Computed values

r2SCAN meta-GGA predicts that a neutral Li interstitial in Ge3N4 in P31c (28-atom cell, Ge-rich) (remark: doubtful: it includes the strain energy of another functional's geometry) has a ΔE_f of 0.3 eV.